La3Co4Zn2 [C2/m]
functional: r2SCAN
maximum spin moment within an atomic sphere: 1.59 μB